{"compound": "Rh2Co3", "space_group": "P-6m2", "method": "PET-OMat-S (machine-learned potential)", "formation energy [eV/atom]": 0.1}
{"compound": "La2Pd4Ga3Al", "space_group": "P-4m2", "system": "neutral Pd vacancy (site 3 of 3), 30-atom simulation cell, with respect to the elemental phases", "method": "DFT-r2SCAN", "defect formation enthalpy ΔH_f [eV]": 2.2}
{"compound": "Ga3Al2P3Sb2", "space_group": "Imm2", "system": "(100) facet, 4.0 Å thick layer", "method": "DFT-HSE06", "calculated band gap [eV]": 2.3}
{"compound": "Sr3GeO5", "space_group": "P-43m", "system": "neutral O interstitial, 36-atom simulation cell, with respect to the elemental phases", "method": "MACE-MPA-0+D3(BJ) (machine-learned potential)", "defect formation enthalpy ΔH_f [eV]": -0.3}
{"compound": "Cu2SeTe", "space_group": "I-42d", "method": "DFT-PBEsol", "DOS near E_F (about ±0.4 eV) [states/eV per atom]": 0.689}
{"compound": "Al2B4N5As", "space_group": "R3", "system": "Cd atom occupying an Al lattice site (site 2 of 2), 1 of 8 replaced", "method": "r2SCAN+D3(BJ)", "cell spin magnetic moment [Bohr magnetons]": 1, "maximum local spin moment [Bohr magnetons]": 0.119}
{"compound": "LaRu2SiAs", "space_group": "I4mm", "method": "r2SCAN+SOC", "DOS near E_F (about ±0.4 eV) [states/eV per atom]": 0.408}
{"compound": "Mg5Sc6Al", "space_group": "Cmmm", "system": "neutral H in an interstitial position, 36-atom simulation cell, with respect to the elemental phases", "method": "DFT-PBEsol", "defect formation enthalpy ΔH_f [eV]": -0.6}
{"compound": "MgAg2GeSe4", "space_group": "I-4", "system": "(100) surface, 8.9 Å film", "method": "DFT (LDA)", "EA [eV]": 4.8}
{"compound": "YPt2In", "space_group": "P21/m", "method": "PET-MAD-S 1.6 (machine-learned potential)", "formation energy [eV/atom]": -1.0}
{"compound": "Ti3Ir2Sn3", "space_group": "P-62m", "system": "Nb substituting for Ti, 1 in 9", "method": "SCAN+rVV10", "remark": "doubtful: it includes the strain energy of another functional's geometry", "substitution energy [eV]": 0.8}
{"compound": "Ti4Al5", "space_group": "I4/mmm", "system": "(110) facet, 18.3 Å thick layer", "method": "HISS", "remark": "doubtful: it includes the strain energy of another functional's geometry", "surface formation energy [J m-2]": 2.0}
{"compound": "Ag2Nb3Se6Te", "space_group": "Amm2", "system": "(010) facet, 10.2 Å thick layer", "method": "DFT-PBEsol", "remark": "doubtful", "DOS near E_F (about ±0.2 eV) [states/eV per atom]": 0.289}
{"compound": "NaAg2SbBr6", "space_group": "R3", "system": "neutral Cu in an interstitial position, 30-atom simulation cell, with respect to the elemental phases", "method": "PBEsol+D3(BJ)", "remark": "doubtful: it includes the strain energy of another functional's geometry", "defect formation enthalpy ΔH_f [eV]": 1.9}
{"compound": "SiAsS", "space_group": "P-1", "system": "atomically thin sheet, number of layers: 2", "method": "HSE06+D3", "ionization potential (IP) [eV]": 5.9}
{"compound": "Si8Ge3Sn5", "space_group": "P1", "system": "Pb substituting for Si (site 5 of 8), 1 in 16", "method": "DFT-r2SCAN", "substitution energy [eV]": 0.8}